First-principles data

| compound | symmetry | functional | remark | result | observed |
|---|---|---|---|---|---|
| B₂MnW₂ | #127 | DFT-r2SCAN | - | spin polarization of the current (negative for minority spin) 0.0 %; lowest plasma frequency ω_p along any direction 3.66 eV; plasma frequency maximized over polarization directions 4.27 eV; resistivity–mean free path product 15.3 10⁻¹⁶ Ω m²; ρ_0λ along the optimal transport axis 14.3 10⁻¹⁶ Ω m²; ρλ along the worst axis 17.5 10⁻¹⁶ Ω m² | - |
| MoO₃ | #6 | r²SCAN+rVV10 | - | ρ_calc 4.57 g/cc; E_hull (compound itself excluded from the hull) 44 meV/atom; E_coh 5.69 eV per atom | MoO3 (orthorhombic, Pnma): density = 4.692 g/cm³, cohesive energy = 2136 kJ/mol (atomization energy at 0 K) |
| Br₂NaRb | #166 | r²SCAN+rVV10 | - | ρ_calc 3.45 g/cc; E_hull (compound itself excluded from the hull) 29 meV/atom; E_coh 3.10 eV per atom | - |
| ScTcZr | #107 | r²SCAN+rVV10 | the magnetic order is undecided | largest atomic magnetic moment 0.11 μB; saturation magnetization 0.06 T; Fermi-level spin polarization magnitude 41 %; energetic preference for ferromagnetism over the lowest-lying alternative ordering 2 meV per magnetic atom | - |
| Au₂K₇Li₃ | #38 | DFT-r2SCAN | - | ρ_calc 1.90 g/cc; E_hull (compound itself excluded from the hull) 65 meV/atom; E_coh 1.60 eV per atom; DOS at the Fermi level 0.53 per eV per atom | - |
| HO₂Sc | #31 | DFT-r2SCAN | - | E_form -2.8 eV per atom | HO2Sc (orthorhombic): formation enthalpy = -1093.3 kJ/mol (298 K) |
| Ga₂O₁₂P₃Sb | #5 | DFT-r2SCAN | - | ρ_calc 3.32 g/cc; E_coh 5.10 eV per atom | - |
| BaMnS3 | P63/mmc | DFT-r2SCAN | - | calculated VBM–CBM gap 0.2 eV | - |
| Cl₂NbSe₂Ta | #31 | optB86b-vdW | - | atomic volume 21 A^3/atom | - |
| ClCsF₄ | #140 | DFT-HSE06 | - | magnetic moment 0.0 μB/atom | - |
| CuScTe₂ | #160 | DFT-HSE06 | - | calculated lowest direct bandgap 1.55 eV; ρ_calc 5.67 g/cc; E_hull (compound itself excluded from the hull) -23 meV/atom | - |
| La₂O₆U | #164 | DFT-r2SCAN | - | atomic volume 14 A^3/atom | - |
| BiPbTe | #164 | r²SCAN+rVV10 | - | magnetic moment 0.0 μB/atom | - |
| ilmenite-type CdO₃Sn | - | DFT-r2SCAN | - | calculated VBM–CBM gap 1.8 eV | band gap = 3.07 eV (ilmenite) |
| Cl₆Li₂Se | #1 | time-dependent LDA | - | main EELS peak energy (TDDFT) 21.0 eV | - |
| MnAs2 | I212121 | r²SCAN+rVV10 | - | atomic volume 22 A^3/atom | - |
| ZrO2 | P42/nmc | r²SCAN, averaged at 300 K | - | average hole effective mass 1.83 m_e | - |
| C₃H | #193 | time-dependent r²SCAN | - | main EELS peak energy (TDDFT) 30.2 eV | - |
| AuNaSe | #63 | r²SCAN+rVV10 | - | ρ_calc 6.91 g/cc; E_hull (compound itself excluded from the hull) 27 meV/atom; E_coh 3.22 eV per atom | - |
| tetragonal CsAuI3 | I4/mmm | DFT-r2SCAN | - | electron density-of-states effective mass 1.635 m_e; electron effective mass in the lightest direction 0.184 m_e; splitting between the lowest and next conduction bands at the conduction band minimum 2.26 eV; m*_DOS,h 1.488 m_e; effective hole mass m_h* along the direction of smallest mass 0.192 m_e; maximum eigenvalue of the hole effective-mass tensor 5.602 m_e | - |
| skutterudite Os₄Sb₁₂Yb | - | DFT-r2SCAN | - | calculated VBM–CBM gap 0.0 eV | band gap = 0 eV (filled skutterudite, a metal, no gap) |
| HfO₄Th | #15 | an independent-particle absorption spectrum (r²SCAN, shifted to HSE06's gap) | by direct transitions alone, 0.13 eV above the indirect gap | absorption onset (α = 1 μm⁻¹) 6.59 eV | - |
| IIn | #63 | r²SCAN, of the electrons alone | - | optical birefringence 0.273; RI 3.018 | - |
| PSSc₂ | #166 | DFT-r2SCAN | - | bulk resistivity at room temperature 15 μΩ cm | - |
| MgGaF5 | C2221 | DFT-r2SCAN | - | optical permittivity ε_opt 2.14 | - |
| Zn12Sb2S15 | Cm | r²SCAN+rVV10 | - | magnetic moment 0.0 μB/atom | - |
| PtGe2 | Pnnm | DFT-r2SCAN | - | magnetic moment 0.0 μB/atom | - |
| Ag₂AlZr₂ | #139 | DFT-r2SCAN | - | E_form -0.1 eV per atom | - |
| BaTe₃Zr | #62 | DFT-r2SCAN | - | atomic volume 35 A^3/atom | - |
| HfZrO4 | P-4m2 | DFT-HSE06 | - | calculated VBM–CBM gap 6.0 eV | - |
| TbSc4S5 | C2/m | DFT-r2SCAN | 4f moments left out | magnetic moment 0.0 μB/atom | - |
| GeHfTe | #129 | DFT-r2SCAN | - | bulk resistivity at room temperature 16 μΩ cm | - |